Calculated properties

Q: What does HSE06 give for La2Pd6Sn(10-11) surface (space group #164) (15.4 Å film) (remark: doubtful: it includes the strain energy of another functional's geometry)?
A: The surface energy γ is 1.1 J/m².

Q: What does MACE-MPA-0 (machine-learned potential) give for Sc6RuCo(1 0 0) surface (space group #139) (6.7 Å film)?
A: The surface energy γ is 1.2 J/m².

Q: What does LDA give for CoSn4(0 0 1) surface (space group #142) (11.5 Å film) (remark: doubtful: it includes the strain energy of another functional's geometry)?
A: The surface energy γ is 0.7 J/m².

Task: estimate the HSE06 result for MgScS2(11-20) surface (space group #166) (10.8 Å film) (remark: doubtful: it includes the strain energy of another functional's geometry).
Answer: surface energy γ 1.0 J/m²

Q: What does r2SCAN give for the (100) surface of Cs2PtH4 (space group P42/mnm) (15.2 Å film)?
A: The surface energy γ is 0.2 J/m².

Task: estimate the r2SCAN result for Mg2HfPt3(10-10) surface (space group #164) (7.9 Å film).
Answer: surface energy γ 1.6 J/m²

Q: What does LDA give for Rb2H2Te(0 1 0) surface (space group #15) (5.9 Å film) (remark: doubtful: it includes the strain energy of another functional's geometry)?
A: The surface energy γ is 0.2 J/m².

Task: estimate the r2SCAN result for MgSc2Ge2(1 0 0) surface (space group #127) (13.9 Å film).
Answer: surface energy γ 1.5 J/m²

Task: estimate the PBEsol result for the (010) surface of Fe2Hf3Si4 (space group C2/m) (5.8 Å film).
Answer: surface energy γ 2.4 J/m²

Task: estimate the PBEsol result for Y3PdCu2(1 1 0) surface (space group #123) (7.3 Å film).
Answer: surface energy γ 1.2 J/m²

Q: What does HISS give for La2Ni2GeSi(11-20) surface (space group #187) (6.1 Å film) (remark: doubtful: it includes the strain energy of another functional's geometry)?
A: The surface energy γ is 1.4 J/m².

Q: What does HSE06 give for MnFe2Ni(11-20) surface (space group #156) (7.3 Å film) (remark: doubtful: it includes the strain energy of another functional's geometry)?
A: The surface energy γ is 1.3 J/m².

Q: What does r2SCAN give for IrRhPd(10-10) surface (space group #164) (7.0 Å film)?
A: The surface energy γ is 2.4 J/m².

Q: What does HSE06 give for ZrPt6Zn5(0 1 0) surface (space group #65) (18.0 Å film) (remark: doubtful: it includes the strain energy of another functional's geometry)?
A: The surface energy γ is 1.7 J/m².

Q: What does r2SCAN give for AuCuSn3(0 1 0) surface (space group #2) (13.8 Å film) (remark: doubtful: it includes the strain energy of another functional's geometry)?
A: The surface energy γ is 0.3 J/m².

Q: What does HSE06 give for V2RhPd2(1 1 0) surface (space group #139) (7.6 Å film) (remark: doubtful: it includes the strain energy of another functional's geometry)?
A: The surface energy γ is 2.2 J/m².

Task: estimate the PBEsol result for the (11-20) surface of SrLa2P (space group R3m) (4.1 Å film).
Answer: surface energy γ 0.8 J/m²

Task: estimate the HSEsol result for AgZn4(1 0 0) surface (space group #12) (11.8 Å film) (remark: doubtful: it includes the strain energy of another functional's geometry).
Answer: surface energy γ 0.8 J/m²

Task: estimate the MACE-MPA-0 (machine-learned potential) result for orthorhombic perovskite samarium scandium oxide(1 0 0) surface (8.6 Å film).
Answer: surface energy γ 1.1 J/m²

Task: estimate the r2SCAN result for the (0 1 0) facet of tellurium(IV) oxide (TeO2) (space group #43) (10.6 Å film).
Answer: surface energy γ 0.5 J/m²

Task: estimate the HSE06 result for the (100) surface of AgZn2GaS4 (space group I-42m) (13.7 Å film).
Answer: surface energy γ 0.7 J/m²

Q: What does r2SCAN+D3(BJ) give for the (100) surface of La2SnO (space group P4/nmm) (9.4 Å film)?
A: The surface energy γ is 1.1 J/m².

Q: What does HSE06 give for Mg13Mn(1 1 0) surface (space group #12) (14.2 Å film) (remark: not the ground state; doubtful: it includes the strain energy of another functional's geometry)?
A: The surface energy γ is 0.7 J/m².

Q: What does BLYP give for copper(II) molybdate-III(0 1 0) surface (14.5 Å film) (remark: not the ground state; doubtful: it includes the strain energy of another functional's geometry)?
A: The surface energy γ is 0.4 J/m².